Relaxed structures from a DFT study of these cases:
- a C dangling bond (backed by three Si) with B in place of the C near the interface of SiO2 on the polar faces of 4H-SiC
- a C dangling bond (backed by three Si) near the interface of SiO2 on the polar faces of 4H-SiC

They can include metastable forms and reference structures, such as a clean host or a free molecule. Learned potentials proposed many of the starting structures, and made any amorphous part.

A periodic cell (BC90H7O63Si120, charge -1, net moment 1 μB), relaxed in HSE06:
281
Lattice="11.0972 0 0 -0.4268 11.089 0 -0.8096 0.6209 25.9901" pbc="T T T"
C 4.062 4.634 0.514
C 3.213 7.617 0.641
C 4.942 1.64 0.661
C 0.98 5.262 0.739
C 6.17 6.863 0.716
B 0.186 8.294 0.724
C 8.238 9.05 0.717
C 10.837 0.151 0.789
C 7.959 1.053 0.751
C 1.89 2.369 0.777
C 10.007 3.061 0.804
C 7.026 3.887 0.799
C 9.162 6.038 0.824
C 5.299 9.826 0.803
C 2.345 10.587 0.778
Si 3.627 2.898 1.24
Si 2.747 5.857 1.173
Si 5.738 5.134 1.301
Si 4.89 8.085 1.342
Si 1.911 8.824 1.317
Si 7.024 10.333 1.287
Si 1.458 0.652 1.39
Si 6.595 2.179 1.366
Si 0.61 3.565 1.394
Si 8.728 4.317 1.409
Si -0.225 6.572 1.404
Si 7.868 7.326 1.354
Si 9.973 9.51 1.36
Si 4.036 11.055 1.375
Si 9.63 1.378 1.512
C 2.751 5.844 3.13
C 3.621 2.899 3.171
C 5.727 5.114 3.205
C 7.878 7.323 3.242
C 4.885 8.075 3.229
C 1.921 8.81 3.244
C 7.031 10.318 3.208
C 1.469 0.667 3.273
C 9.598 1.393 3.349
C 6.593 2.153 3.253
C 0.619 3.605 3.275
C 8.732 4.354 3.282
C -0.226 6.561 3.295
C 9.99 9.533 3.275
C 4.038 11.041 3.257
Si 5.309 3.39 3.846
Si 2.34 4.129 3.819
Si 4.446 6.345 3.822
Si 1.49 7.079 3.833
Si 6.596 8.574 3.837
Si 6.17 0.431 3.87
Si 3.183 1.178 3.859
Si 0.21 1.893 3.925
Si 8.297 2.635 3.9
Si 10.446 4.847 3.893
Si 7.44 5.599 3.855
Si 9.592 7.807 3.875
Si 3.608 9.308 3.867
Si 0.618 10.018 3.869
Si 8.727 10.752 3.905
C 5.312 3.383 5.75
C 2.344 4.126 5.737
C 4.454 6.345 5.732
C 1.494 7.074 5.744
C 6.592 8.568 5.742
C 6.17 0.419 5.764
C 3.184 1.174 5.766
C 0.201 1.896 5.803
C 8.295 2.633 5.782
C 10.443 4.846 5.778
C 7.442 5.598 5.751
C 9.586 7.807 5.77
C 3.613 9.306 5.768
C 0.623 10.029 5.776
C 8.721 10.758 5.791
Si 1.482 0.665 6.399
Si 9.578 1.396 6.386
Si 6.585 2.139 6.378
Si 3.612 2.894 6.384
Si 0.64 3.628 6.377
Si 8.728 4.363 6.371
Si 5.729 5.114 6.357
Si 2.761 5.847 6.375
Si -0.214 6.579 6.361
Si 7.869 7.33 6.357
Si 4.887 8.069 6.368
Si 1.909 8.798 6.38
Si 10.012 9.531 6.391
Si 7.016 10.28 6.396
Si 4.037 11.027 6.39
C 5.727 5.114 8.244
C -0.21 6.583 8.245
C 7.863 7.335 8.238
C 1.48 0.671 8.294
C 9.578 1.393 8.261
C 6.581 2.128 8.264
C 3.614 2.887 8.287
C 0.647 3.629 8.26
C 8.731 4.359 8.254
C 2.76 5.843 8.279
C 4.888 8.066 8.268
C 1.908 8.798 8.278
C 10.012 9.537 8.282
C 7.014 10.282 8.291
C 4.035 11.023 8.29
Si 10.042 3.108 8.846
Si 6.992 3.86 8.833
Si 9.165 6.118 8.819
Si 7.875 0.92 8.913
Si 4.882 1.654 8.938
Si 1.911 2.402 8.92
Si 4.034 4.611 8.912
Si 1.054 5.348 8.904
Si 6.165 6.834 8.884
Si 3.189 7.568 8.91
Si 0.199 8.302 8.894
Si 8.298 9.048 8.898
Si 5.309 9.786 8.919
Si 2.332 10.523 8.911
Si -0.663 11.267 8.903
C 10.053 3.094 10.708
C 6.983 3.849 10.685
C 9.163 6.122 10.67
C 7.878 0.924 10.826
C 1.909 2.41 10.829
C 4.038 4.61 10.822
C 1.052 5.343 10.817
C 6.166 6.831 10.783
C 3.193 7.568 10.819
C 0.195 8.296 10.788
C 8.296 9.047 10.796
C 5.309 9.785 10.826
C 2.328 10.525 10.803
C -0.668 11.275 10.798
C 4.88 1.652 10.869
Si 8.733 4.355 11.086
Si 1.472 0.676 11.403
Si 9.588 1.426 11.449
Si 6.606 2.166 11.446
Si 5.771 5.094 11.383
Si 2.765 5.844 11.447
Si -0.257 6.562 11.39
Si 7.883 7.3 11.381
Si 1.897 8.8 11.413
Si 10.014 9.543 11.389
Si 7.02 10.281 11.435
Si 3.601 2.902 11.496
Si 0.604 3.622 11.451
Si 4.901 8.061 11.458
Si 4.022 10.999 11.477
C 8.739 4.338 12.81
C 1.476 0.677 13.262
C 5.818 5.081 13.264
C -0.285 6.53 13.292
C 7.901 7.268 13.278
C 1.878 8.796 13.289
C 10.016 9.557 13.26
C 7.02 10.28 13.326
C 9.582 1.452 13.428
C 6.621 2.178 13.38
C 0.563 3.625 13.406
C 2.784 5.859 13.354
C 4.919 8.055 13.402
C 4.019 10.98 13.402
C 3.582 2.922 13.461
Si 10.194 4.792 13.838
Si 7.639 5.435 13.785
Si 9.596 7.813 13.838
Si 8.356 2.881 13.868
Si 4.555 6.298 13.915
Si 1.421 7.071 13.888
Si 0.618 10.045 13.877
Si 8.729 10.773 13.925
Si 6.17 0.43 13.962
Si 3.16 1.147 13.959
Si 0.224 1.872 13.988
Si 5.348 3.415 13.955
Si 2.245 4.197 14.036
Si 6.665 8.525 13.954
Si 3.555 9.214 14.029
C 8.72 4.406 15.127
H 1.26 7.142 15.335
O 4.792 6.162 15.545
O 9.54 7.94 15.469
O 0.668 10.211 15.523
O 6.065 0.445 15.579
O 2.948 1.025 15.589
O 0.425 1.654 15.649
O 5.512 3.63 15.586
O 6.993 8.558 15.585
O 3.325 8.939 15.648
O 8.736 10.507 15.556
O 1.988 4.486 15.652
Si 8.488 8.997 16.12
Si 1.524 0.539 16.214
H 8.703 4.446 16.212
Si 5.181 4.915 16.512
Si 6.213 0.752 17.143
H 10.386 1.769 17.077
Si 2.395 5.136 17.088
O 2.441 6.75 17.082
Si 3.072 8.246 17.108
O 7.444 1.774 17.328
O 3.874 4.571 17.395
O 6.263 5.279 17.649
O 4.878 1.467 17.732
O 8.749 8.935 17.686
O 4.528 8.189 17.793
O 1.214 11.485 17.814
O 10.012 1.55 17.939
O 6.055 10.408 17.86
O 2.075 9.094 18.058
O 1.502 4.593 18.319
Si 8.602 2.152 18.39
O 8.703 3.775 18.514
Si 5.569 9.073 18.641
O 8.936 6.473 18.71
Si 8.385 7.983 18.936
Si 1.47 10.314 18.937
O 6.774 8.076 19.04
Si 4.539 2.218 19.133
Si 5.867 5.037 19.243
O 2.98 2.611 19.263
O 5.47 3.485 19.403
Si 8.686 5.067 19.492
Si 1.876 3.717 19.647
H 4.818 5.936 19.713
O 0.066 10.007 19.658
O 8.177 1.447 19.779
O 4.853 9.558 19.987
O 7.208 5.226 20.129
O 0.52 3.012 20.175
O 2.506 10.66 20.15
O 4.951 1.163 20.27
O 9.049 8.585 20.26
O 9.775 4.843 20.651
Si 4.052 10.769 20.671
Si -1.003 9.673 20.829
O 2.43 4.661 20.866
Si 8.674 1.15 21.285
Si -0.515 3.591 21.296
O 9.246 10.964 21.304
O 9.545 2.447 21.725
O 1.034 6.681 21.765
O -0.235 8.997 22.076
O 7.343 0.928 22.195
Si 1.655 5.242 22.18
O 4.513 10.691 22.216
O 0.424 4.198 22.481
Si 0.198 7.623 22.793
Si 5.622 11.529 23.072
O 9.972 6.786 23.241
O 2.547 5.482 23.501
O 5.229 1.583 23.83
O 1.195 7.891 24.033
O 8.855 4.438 24.104
O 4.129 3.703 24.245
O 9.745 2.021 24.336
O 5.074 6.005 24.324
O 3.953 8.207 24.283
O 6.684 8.256 24.301
O 8.691 10.405 24.347
O 6.152 10.649 24.295
O 2.645 1.577 24.377
O 2.369 10.115 24.354
O 0.005 11.285 24.35
Si 9.583 5.865 24.508
Si 3.685 5.176 24.623
Si 4.088 2.206 24.767
Si 5.326 7.525 24.842
Si 2.452 8.564 24.791
Si 7.314 9.686 24.86
Si 1.5 11.326 24.933
Si 9.636 11.623 24.927
Si 8.799 3.116 25.07
O -0.101 5.655 25.312
O 7.438 2.151 25.363
O 8.483 6.676 25.376
H 0.995 2.999 25.674
H 6.255 4.495 25.696
H 4.464 10.456 25.7

A periodic cell (BC90H7O63Si120, charge -2), relaxed in HSE06:
281
Lattice="11.0972 0 0 -0.4268 11.089 0 -0.8096 0.6209 25.9901" pbc="T T T"
C 4.065 4.639 0.518
B 0.189 8.309 0.547
C 4.947 1.643 0.67
C 0.98 5.28 0.746
C 6.174 6.871 0.724
C 3.21 7.623 0.653
C 8.251 9.059 0.721
C 10.843 0.149 0.798
C 7.963 1.059 0.757
C 1.891 2.378 0.785
C 10.007 3.067 0.81
C 7.033 3.896 0.811
C 9.167 6.046 0.834
C 5.302 9.83 0.813
C 2.341 10.59 0.783
Si 3.628 2.902 1.24
Si 2.743 5.87 1.171
Si 5.742 5.142 1.303
Si 4.884 8.09 1.346
Si 1.839 8.811 1.284
Si 10.036 9.467 1.333
Si 7.035 10.334 1.287
Si 1.458 0.653 1.389
Si 6.601 2.185 1.37
Si 0.61 3.583 1.394
Si 8.738 4.33 1.422
Si -0.205 6.659 1.356
Si 7.88 7.337 1.351
Si 4.028 11.052 1.377
Si 9.64 1.375 1.512
C 2.753 5.849 3.135
C 3.623 2.904 3.176
C 5.728 5.12 3.211
C 7.882 7.329 3.245
C 4.888 8.08 3.237
C 1.926 8.817 3.246
C 7.034 10.323 3.213
C 1.47 0.672 3.278
C 6.594 2.158 3.261
C 0.62 3.611 3.28
C 8.733 4.356 3.296
C -0.228 6.567 3.283
C 9.99 9.541 3.278
C 4.04 11.045 3.263
C 9.599 1.398 3.354
Si 5.31 3.395 3.844
Si 2.34 4.136 3.815
Si 4.445 6.352 3.82
Si 1.484 7.09 3.819
Si 6.6 8.579 3.834
Si 6.172 0.433 3.868
Si 3.183 1.181 3.855
Si 0.212 1.898 3.921
Si 8.3 2.637 3.901
Si 10.45 4.863 3.884
Si 7.443 5.606 3.852
Si 9.6 7.815 3.865
Si 3.602 9.31 3.862
Si 0.619 10.016 3.859
Si 8.734 10.752 3.899
C 2.345 4.13 5.74
C 4.455 6.35 5.736
C 1.495 7.077 5.744
C 6.595 8.572 5.746
C 6.171 0.424 5.768
C 3.186 1.178 5.769
C 0.201 1.9 5.806
C 8.296 2.636 5.788
C 5.314 3.387 5.754
C 10.444 4.85 5.78
C 7.443 5.603 5.755
C 9.588 7.811 5.772
C 3.617 9.311 5.774
C 0.625 10.034 5.778
C 8.721 10.764 5.795
Si 1.482 0.668 6.393
Si 9.579 1.399 6.383
Si 6.586 2.143 6.375
Si 3.612 2.898 6.38
Si 0.64 3.633 6.372
Si 8.731 4.367 6.366
Si 5.731 5.119 6.354
Si 2.76 5.852 6.369
Si -0.213 6.584 6.353
Si 7.872 7.335 6.352
Si 4.889 8.075 6.364
Si 1.91 8.802 6.371
Si 10.013 9.536 6.383
Si 7.018 10.285 6.392
Si 4.039 11.03 6.386
C 5.728 5.117 8.247
C -0.209 6.587 8.246
C 7.864 7.338 8.24
C 1.481 0.674 8.296
C 9.579 1.396 8.265
C 6.582 2.131 8.267
C 3.615 2.89 8.29
C 0.648 3.632 8.262
C 8.732 4.363 8.257
C 2.761 5.847 8.28
C 4.889 8.068 8.271
C 1.91 8.801 8.28
C 10.013 9.54 8.284
C 7.014 10.285 8.295
C 4.036 11.027 8.294
Si 10.043 3.111 8.843
Si 6.993 3.863 8.83
Si 9.166 6.121 8.816
Si 7.876 0.922 8.91
Si 4.883 1.656 8.935
Si 1.911 2.405 8.917
Si 4.035 4.614 8.909
Si 1.054 5.352 8.9
Si 6.167 6.837 8.881
Si 3.19 7.571 8.906
Si 0.201 8.305 8.89
Si 8.299 9.051 8.895
Si 5.309 9.788 8.916
Si 2.333 10.526 8.908
Si -0.662 11.269 8.9
C 10.054 3.096 10.71
C 6.984 3.851 10.687
C 9.164 6.124 10.671
C 7.879 0.926 10.828
C 1.909 2.412 10.831
C 4.039 4.612 10.823
C 1.053 5.345 10.818
C 6.167 6.833 10.785
C 3.194 7.57 10.82
C 0.195 8.298 10.789
C 8.296 9.048 10.797
C 5.31 9.787 10.828
C 2.328 10.527 10.804
C -0.667 11.277 10.8
C 4.88 1.653 10.871
Si 8.734 4.357 11.084
Si 1.473 0.678 11.401
Si 9.588 1.427 11.446
Si 6.606 2.167 11.445
Si 0.605 3.624 11.448
Si 5.772 5.096 11.381
Si 2.765 5.846 11.445
Si -0.256 6.564 11.387
Si 7.884 7.302 11.378
Si 1.898 8.801 11.41
Si 10.015 9.544 11.387
Si 7.021 10.282 11.434
Si 3.601 2.904 11.494
Si 4.902 8.062 11.456
Si 4.022 11.001 11.475
C 8.739 4.338 12.81
C 1.476 0.678 13.263
C 5.818 5.082 13.266
C -0.284 6.531 13.292
C 7.902 7.269 13.278
C 1.879 8.796 13.29
C 10.017 9.557 13.261
C 7.02 10.28 13.327
C 9.582 1.452 13.431
C 6.621 2.179 13.382
C 0.563 3.626 13.407
C 2.784 5.859 13.354
C 4.919 8.055 13.403
C 4.019 10.981 13.404
C 3.582 2.922 13.463
Si 10.194 4.792 13.837
Si 7.639 5.436 13.784
Si 9.597 7.813 13.836
Si 8.357 2.882 13.868
Si 4.555 6.298 13.914
Si 1.421 7.071 13.886
Si 0.618 10.045 13.876
Si 8.729 10.772 13.926
Si 6.17 0.43 13.963
Si 3.159 1.147 13.959
Si 0.224 1.872 13.988
Si 5.349 3.416 13.955
Si 2.245 4.197 14.034
Si 6.665 8.525 13.952
Si 3.555 9.214 14.029
C 8.721 4.407 15.127
H 1.262 7.142 15.334
O 4.791 6.161 15.545
O 9.54 7.937 15.469
O 0.667 10.21 15.522
O 6.067 0.442 15.581
O 2.946 1.024 15.591
O 5.511 3.63 15.587
O 6.992 8.554 15.585
O 3.326 8.937 15.649
O 8.736 10.502 15.559
O 0.424 1.653 15.651
O 1.986 4.486 15.651
Si 8.487 8.991 16.121
Si 1.522 0.537 16.216
H 8.704 4.446 16.213
Si 5.179 4.914 16.513
Si 6.209 0.746 17.146
H 10.379 1.766 17.078
Si 2.391 5.133 17.088
O 2.438 6.748 17.083
Si 3.072 8.243 17.109
O 7.439 1.767 17.338
O 3.871 4.57 17.393
O 4.871 1.46 17.729
O 6.258 5.276 17.651
O 8.745 8.92 17.687
O 4.527 8.182 17.795
O 1.21 11.477 17.815
O 10.004 1.54 17.937
O 6.05 10.401 17.861
O 2.075 9.091 18.057
O 1.495 4.587 18.315
Si 8.598 2.14 18.402
O 8.697 3.764 18.522
Si 5.564 9.068 18.647
O 8.927 6.458 18.716
Si 8.383 7.972 18.942
Si 1.465 10.307 18.942
O 6.771 8.072 19.044
Si 4.528 2.21 19.131
Si 5.861 5.029 19.246
O 2.969 2.604 19.253
O 5.46 3.478 19.396
Si 8.681 5.054 19.505
Si 1.866 3.71 19.648
H 4.812 5.929 19.713
O 0.062 9.993 19.657
O 8.175 1.431 19.787
O 4.844 9.554 19.988
O 7.199 5.215 20.134
O 0.508 3.006 20.167
O 2.502 10.655 20.152
O 4.942 1.157 20.265
O 9.051 8.57 20.261
O 9.766 4.826 20.663
Si 4.046 10.765 20.682
Si -0.999 9.655 20.84
O 2.427 4.65 20.86
Si 8.67 1.13 21.299
Si -0.518 3.574 21.308
O 9.245 10.946 21.297
O 9.543 2.427 21.727
O 1.006 6.648 21.755
O -0.225 8.977 22.075
O 7.334 0.907 22.193
Si 1.652 5.227 22.183
O 4.508 10.688 22.219
O 0.433 4.168 22.482
Si 0.202 7.604 22.808
Si 5.619 11.519 23.091
O 9.968 6.781 23.253
O 2.558 5.458 23.49
O 5.231 1.589 23.824
O 1.259 7.844 23.989
O 8.883 4.421 24.086
O 4.146 3.705 24.257
O 5.068 6.019 24.323
O 3.961 8.23 24.304
O 6.693 8.258 24.304
O 2.352 10.111 24.348
O 8.655 10.45 24.297
O 6.133 10.635 24.311
O 0.012 11.341 24.305
O 2.659 1.569 24.385
O 9.74 2.008 24.354
Si 9.576 5.862 24.526
Si 3.691 5.177 24.63
Si 4.093 2.205 24.778
Si 2.445 8.567 24.808
Si 5.33 7.537 24.852
Si 7.327 9.69 24.866
Si 1.486 11.322 24.938
Si 9.648 11.598 24.937
Si 8.806 3.114 25.075
O -0.105 5.652 25.32
O 7.429 2.166 25.369
O 8.413 6.589 25.382
H 0.994 3.004 25.681
H 6.27 4.505 25.708
H 4.463 10.455 25.711

A periodic cell (BC90H7O63Si120, charge +2), relaxed in HSE06:
281
Lattice="11.0972 0 0 -0.4268 11.089 0 -0.8096 0.6209 25.9901" pbc="T T T"
C 4.053 4.633 0.503
C 4.935 1.643 0.646
C 3.21 7.619 0.615
C 7.96 1.047 0.728
C 0.98 5.26 0.682
C 6.159 6.855 0.699
C 8.235 9.03 0.699
C 10.843 0.134 0.766
C 1.887 2.378 0.76
C 10.004 3.046 0.788
C 7.011 3.875 0.777
C 9.151 6.018 0.788
C 5.298 9.822 0.78
C 2.353 10.602 0.757
B 0.211 8.274 0.984
Si 3.626 2.903 1.236
Si 2.755 5.862 1.169
Si 5.724 5.127 1.294
Si 4.895 8.088 1.333
Si 2.012 8.871 1.341
Si 7.009 10.34 1.276
Si 1.459 0.662 1.39
Si 6.58 2.174 1.357
Si 0.59 3.55 1.396
Si 8.703 4.29 1.388
Si 7.84 7.319 1.354
Si 9.88 9.571 1.389
Si 4.048 11.07 1.367
Si 9.616 1.377 1.51
Si -0.285 6.475 1.467
C 2.747 5.842 3.116
C 6.593 2.146 3.239
C 3.618 2.896 3.161
C 5.724 5.107 3.193
C 7.876 7.311 3.229
C 4.881 8.07 3.214
C 1.913 8.806 3.239
C 7.034 10.311 3.191
C 4.039 11.037 3.244
C 1.469 0.666 3.262
C 9.601 1.386 3.338
C 0.616 3.606 3.263
C 8.729 4.351 3.258
C -0.224 6.555 3.309
C 10.002 9.513 3.264
Si 5.304 3.386 3.846
Si 2.341 4.125 3.822
Si 4.446 6.339 3.823
Si 1.503 7.069 3.849
Si 6.589 8.569 3.84
Si 6.167 0.43 3.873
Si 3.186 1.18 3.862
Si 0.209 1.89 3.93
Si 8.289 2.631 3.899
Si 10.432 4.822 3.909
Si 7.429 5.589 3.858
Si 9.571 7.797 3.898
Si 3.62 9.311 3.875
Si 0.624 10.03 3.885
Si 8.711 10.758 3.912
C 5.312 3.377 5.741
C 2.343 4.123 5.729
C 7.441 5.592 5.743
C 4.452 6.34 5.722
C 1.494 7.071 5.74
C 6.591 8.562 5.732
C 6.171 0.413 5.756
C 3.185 1.17 5.758
C 0.202 1.894 5.795
C 8.295 2.628 5.771
C 10.44 4.842 5.775
C 9.584 7.804 5.77
C 3.61 9.302 5.76
C 0.622 10.026 5.772
C 8.724 10.75 5.781
Si 1.485 0.664 6.408
Si 9.581 1.395 6.392
Si 6.584 2.134 6.384
Si 3.613 2.89 6.39
Si 0.644 3.624 6.386
Si 8.725 4.357 6.38
Si 5.727 5.107 6.362
Si 2.763 5.841 6.383
Si -0.213 6.574 6.373
Si 7.864 7.323 6.367
Si 4.886 8.061 6.373
Si 1.909 8.794 6.392
Si 10.014 9.527 6.405
Si 7.014 10.272 6.403
Si 4.037 11.024 6.397
C 8.729 4.356 8.25
C 5.725 5.111 8.239
C -0.21 6.58 8.243
C 7.861 7.332 8.235
C 1.48 0.669 8.29
C 9.576 1.388 8.258
C 6.58 2.124 8.259
C 3.613 2.885 8.282
C 0.646 3.627 8.258
C 2.76 5.841 8.275
C 4.887 8.063 8.261
C 1.908 8.796 8.276
C 10.012 9.534 8.281
C 7.014 10.278 8.286
C 4.035 11.02 8.286
Si 6.99 3.855 8.839
Si 9.166 6.114 8.827
Si 7.875 0.915 8.922
Si 4.883 1.649 8.947
Si 1.913 2.398 8.93
Si 10.042 3.104 8.854
Si 4.034 4.606 8.921
Si 1.056 5.344 8.916
Si 6.165 6.828 8.892
Si 3.191 7.563 8.919
Si 0.202 8.298 8.905
Si 8.299 9.043 8.909
Si 5.309 9.78 8.927
Si 2.334 10.519 8.92
Si -0.661 11.264 8.914
C 10.055 3.09 10.711
C 6.981 3.846 10.683
C 9.163 6.121 10.669
C 7.878 0.922 10.824
C 1.908 2.41 10.827
C 4.038 4.609 10.82
C 1.053 5.341 10.817
C 6.166 6.83 10.78
C 3.194 7.567 10.818
C 0.194 8.294 10.788
C 8.295 9.044 10.795
C 5.309 9.783 10.823
C 2.328 10.523 10.801
C -0.668 11.274 10.797
C 4.879 1.65 10.867
Si 8.725 4.359 11.093
Si 1.47 0.677 11.414
Si 5.768 5.095 11.393
Si -0.26 6.561 11.404
Si 7.879 7.3 11.393
Si 1.895 8.8 11.425
Si 10.011 9.543 11.402
Si 7.017 10.281 11.447
Si 9.584 1.426 11.466
Si 6.603 2.166 11.459
Si 3.599 2.904 11.51
Si 0.603 3.623 11.467
Si 2.763 5.845 11.46
Si 4.899 8.062 11.472
Si 4.02 10.999 11.488
C 8.748 4.328 12.814
C 1.478 0.676 13.262
C 5.823 5.077 13.264
C -0.283 6.528 13.297
C 7.904 7.263 13.28
C 1.879 8.793 13.291
C 10.019 9.554 13.262
C 7.021 10.277 13.327
C 9.585 1.448 13.428
C 6.623 2.175 13.381
C 0.567 3.623 13.407
C 2.788 5.857 13.356
C 4.922 8.053 13.403
C 4.021 10.977 13.402
C 3.584 2.921 13.461
Si 7.639 5.434 13.796
Si 8.355 2.879 13.881
Si 10.194 4.791 13.851
Si 4.557 6.297 13.928
Si 1.422 7.071 13.902
Si 9.596 7.813 13.852
Si 0.618 10.046 13.89
Si 8.729 10.772 13.936
Si 6.169 0.429 13.975
Si 3.161 1.147 13.968
Si 0.226 1.872 14
Si 5.35 3.415 13.968
Si 6.665 8.525 13.967
Si 3.555 9.213 14.042
Si 2.245 4.198 14.051
C 8.718 4.407 15.131
H 1.26 7.14 15.348
O 4.801 6.16 15.547
O 9.54 7.942 15.476
O 0.669 10.217 15.527
O 6.059 0.447 15.584
O 2.951 1.025 15.591
O 5.518 3.633 15.59
O 6.997 8.559 15.589
O 3.322 8.934 15.649
O 8.738 10.509 15.559
O 0.431 1.659 15.651
O 1.982 4.49 15.656
Si 8.49 9.002 16.135
Si 1.528 0.544 16.226
H 8.698 4.45 16.216
Si 5.184 4.914 16.526
H 10.41 1.785 17.109
Si 2.393 5.138 17.098
O 2.44 6.751 17.08
Si 3.071 8.247 17.118
Si 6.219 0.754 17.153
O 7.452 1.778 17.317
O 3.871 4.568 17.395
O 4.887 1.468 17.747
O 6.266 5.28 17.656
O 8.753 8.951 17.697
O 4.529 8.193 17.794
O 1.219 11.496 17.822
O 6.065 10.408 17.86
O 10.015 1.55 17.956
O 2.07 9.1 18.058
O 1.501 4.592 18.328
Si 8.604 2.166 18.382
O 8.712 3.788 18.501
Si 5.573 9.073 18.64
O 8.945 6.488 18.707
Si 8.385 7.991 18.941
Si 1.471 10.32 18.937
O 6.775 8.075 19.042
Si 4.549 2.224 19.144
O 2.988 2.612 19.276
Si 5.873 5.044 19.254
O 5.476 3.492 19.418
Si 8.69 5.08 19.478
Si 1.882 3.714 19.649
H 4.824 5.944 19.722
O 0.062 10.022 19.656
O 8.166 1.473 19.778
O 4.86 9.562 19.989
O 7.218 5.234 20.133
O 0.531 3.011 20.195
O 2.504 10.659 20.158
O 4.953 1.169 20.289
O 9.041 8.599 20.271
O 9.783 4.861 20.642
Si 4.051 10.769 20.66
Si 10.083 9.7 20.812
O 2.43 4.666 20.875
Si 8.674 1.177 21.271
Si -0.518 3.607 21.284
O 9.244 10.988 21.317
O 9.538 2.471 21.74
O 1.067 6.72 21.773
O -0.246 9.034 22.08
O 7.354 0.946 22.21
Si 1.649 5.256 22.166
O 4.51 10.685 22.217
O 0.401 4.238 22.489
Si 0.197 7.656 22.758
Si 5.623 11.529 23.042
O 9.978 6.797 23.215
O 2.523 5.502 23.515
O 5.235 1.559 23.853
O 8.819 4.462 24.129
O 1.129 7.939 24.069
O 4.131 3.705 24.233
O 9.75 2.022 24.327
O 5.08 5.989 24.323
O 3.945 8.187 24.26
O 6.696 8.227 24.306
O 2.402 10.128 24.349
O 6.167 10.642 24.277
O 2.626 1.601 24.365
O 8.726 10.351 24.378
O 0.007 11.238 24.369
Si 9.594 5.869 24.456
Si 3.677 5.175 24.594
Si 4.085 2.208 24.741
Si 2.452 8.568 24.748
Si 5.319 7.511 24.813
Si 7.308 9.67 24.824
Si 1.517 11.336 24.898
Si 9.634 11.622 24.889
Si 8.788 3.11 25.049
O -0.094 5.66 25.299
O 7.438 2.138 25.354
O 8.601 6.776 25.382
H 0.992 3.01 25.656
H 6.232 4.481 25.673
H 4.468 10.456 25.677
